First-principles data

LDA run on cubic IrCaNaH6 [No. 216] finished: volume per atom = 10 A^3/atom
r2SCANh run on monoclinic InSnRbBr4Cl2 [No. 5], (001) in-plane biaxial strain of -1.6% finished: calculated smallest direct gap = 3.340 eV
MACE-MPA-0 (machine-learned potential) run on rhombohedral CdSc2O4 [No. 160] finished: formation energy = -2.9 eV/atom
PET-OMAD-S (machine-learned potential) run on cubic Zr3YN4 [No. 221] (remark: without LO-TO splitting) finished: highest phonon wavenumber at q = 0 (without LO–TO splitting) = 562 cm^-1